First-principles data

When Ra2TiTcO6 in No. 225 is calculated with r2SCAN+U, the net spin moment is 0.00 μ_B/atom.
We ran DFT-r2SCAN on ZnCo2Se4 in No. 164 and found that its calculated density is 5.87 g/cm³, its energy relative to the most stable decomposition products is 152 meV atom⁻¹, its crystal binding energy relative to isolated atoms is 3.34 eV/atom and its N(EF) is 0.37 per eV per atom.
When ThOs3B2 in No. 191 (compare: mixture) is calculated with RPBE, the volume calculated with the RPBE functional is 14.09 A^3/atom and the ΔEf (RPBE) is -0.360 eV/atom.
We ran DFT-r2SCAN on MgVO3 in No. 161 and found that its site magnetic moment (max.) is 0.81 μB, its spontaneous magnetization is 0.24 T, its unsigned degree of spin polarisation at EF is 100 % and its energy change from FM to the most stable non-FM ordering is 11.8 meV per magnetic atom.
When V3Si4O10F2 in No. 12 is calculated with r2SCAN+rVV10, the net spin moment is 0.00 μ_B/atom.
We ran DFT-PBEsol on PbGe2O6 in No. 162 and found that its calculated density is 7.59 g/cm³ and its N(EF) is 0.01 per eV per atom.
We ran DFT-r2SCAN on GaIrSe in No. 31 and found that its calculated density is 10.67 g/cm³, its energy relative to the most stable decomposition products is 91 meV atom⁻¹ and its crystal binding energy relative to isolated atoms is 4.57 eV/atom.
When RaCd2I4F2 in No. 166 is calculated with DFT-HSE06, the theoretical Eg is 3.41 eV.